DFT results

Task: estimate the r²SCAN+rVV10 result for an SnS-type monolayer of SiGeSeTe (Si and Te above, Ge and Se below) (uniform polarization reversal at fixed lattice, s is the path length over all atoms) (remark: not checked against measurements).
Answer: polar displacement of the metals along the armchair axis at s = 0.09 Å 0.38 Å, polar displacement of the metals along the armchair axis at s = 0.22 Å 0.29 Å, polar displacement of the metals along the armchair axis at s = 0.32 Å 0.22 Å, polar displacement of the metals along the armchair axis at s = 0.42 Å 0.13 Å and polar displacement of the metals along the armchair axis at s = 0.56 Å 0.00 Å